Simulation summary

V_O with added H near the a-HfO2/a-Al2O3 interface, 0.9 Å into the amorphous Al2O3 from interface 1; r²SCAN (remark: one site in one model; a lower structure may be missing; not checked against measurements); energy to release H to an interstitial site 4.6 Å into amorphous Al2O3, Fermi level at mid-gap of amorphous HfO2: 0.98 eV